Within HSE06 on r2SCAN geometries, a Ga atom (bonded to 4 O; 3.29 Å from the defect) at an O vacancy with one H 2.2 Å away (charge -1; as H on metal; the missing O was bonded to 1 In, 1 Ga and 1 Zn; the metals nearest to the vacant site are In at 1.6 Å, Ga at 1.7 Å, Zn at 2.5 Å, Zn at 2.7 Å and Ga at 3.7 Å) in non-crystalline InGaZnO4 (remark: such values missed their lab check; a learned potential made the glass; metals trap two of the electrons, and in HSE06 such forms are almost never as stable as charge +1) is found to have a quadrupole interaction constant C_Q of the ⁷¹Ga nucleus of 9.4 MHz.
Interstitial K in MgZnO2 [Pmc21] (an ordered alloy) was studied in r2SCAN with HSE06 band edges + a hydrogenic model with r2SCAN's band mass (remark: a lower state may be missing; the host's gap may be too narrow), where its (+/0) CTL above the VBM equals 3.78 eV and its (+/0) CTL below the CBM equals 0.08 eV.